Computed values

| crystal | space group | system | functional | remark | result |
|---|---|---|---|---|---|
| α-quartz silica | P3221, #154 | F-F pair (F_O–F_O), charge +1, spin 1/2, about C1 symmetry, nucleus: O with 2 Si at 1.59 to 1.63 Å, 1.59 Å from the atom with the most spin, the higher in isotropic coupling's size of 2 such | HSE06 | this charge is never the stable one | ¹⁷O isotropic hyperfine coupling constant -48.6 MHz; ¹⁷O dipolar hyperfine coupling T (A∥ = a_iso + 2T) -13.9 MHz; oxygen-17 quadrupole coupling constant (QCC) -5.00 MHz; nuclear quadrupole coupling asymmetry η 0.25; spin-up minus spin-down electron count in the atom's Voronoi cell 0.083 electrons; local s-channel spin population (PAW-sphere projection) 0.006 electrons |
| baddeleyite-type hafnium oxide | - | Mn incorporated on the Hf sublattice, charge -2, spin 5/2, about C1 symmetry, nucleus: O with 2 Hf at 1.98 to 2.05 Å and 1 Mn at 2.11 Å, 2.11 Å from the atom with the most spin | DD-PBE0 on HSE06 geometries | - | ¹⁷O isotropic hyperfine coupling constant -7.64 MHz; ¹⁷O dipolar hyperfine coupling T (A∥ = a_iso + 2T) -1.03 MHz; spin-up minus spin-down electron count in the atom's Voronoi cell 0.050 electrons |
| alpha-alumina | R-3c, #167 | N interstitial defect, charge +1, spin 1, about C1 symmetry, nucleus: O with 1 N at 1.26 Å and 2 Al at 1.86 to 2.16 Å, 1.26 Å from the atom with the most spin | PBEsol on HSE06 geometries | a lower, rearranged state exists; the ground state is unsure | ¹⁷O isotropic hyperfine coupling constant -10.5 MHz; ¹⁷O dipolar hyperfine coupling T (A∥ = a_iso + 2T) 24.7 MHz; oxygen-17 quadrupole coupling constant (QCC) -6.26 MHz; spin-up minus spin-down electron count in the atom's Voronoi cell 0.531 electrons |